Simulation summary

Compound  System  Theory  Remark  Mean electrostatic potential at the atomic positions in layer 5 referenced to that in layer 4 (bottom layer counted first) [mV]  Electron transfer into layer 5 from the underlying layer 4 [×10¹² cm⁻²]  Mean electrostatic potential at the atomic positions in layer 6 referenced to that in layer 5 (bottom layer counted first) [mV]  Electron transfer into layer 6 from the underlying layer 5 [×10¹² cm⁻²]
6-layer stack of BN in Ab Bc Ca Bc Ca Bc stacking  stacking listed bottom to top, anions in uppercase  r2SCAN+rVV10  not checked against measurements  114.4  -3.27  -139.2  3.29